First-principles data

six-coordinated surface site of GaF₃(011̄2), ligand transfer F* + SiHCl(CH3)2 → Cl* + SiHF(CH3)2, which hands Cl to a top Ga atom (originally bonded to 6 F), lateral cell area of 2.01 nm²
functional: RPBE//r²SCAN+rVV10
remark: not checked against measurements
ΔE_min of the bound states found relative to the separated reactants: -0.82 eV
reaction energy from the most strongly bound state found to the separated products: 0.36 eV

fluorinated ZnO(101̄0) in the wurtzite structure, 11.9×10¹⁴ F/cm², ligand transfer F* + SnCl2 → Cl* + SnFCl, which hands Cl to a top Zn atom (originally bonded to 4 F and 1 O), lateral cell area of 1.34 nm²
functional: ωB97M-V//r²SCAN+rVV10
remark: not checked against measurements; the surface is metastable, as it has a lower form
ΔE_min of the bound states found relative to the separated reactants: -2.07 eV
reaction energy from the most strongly bound state found to the separated products: 1.74 eV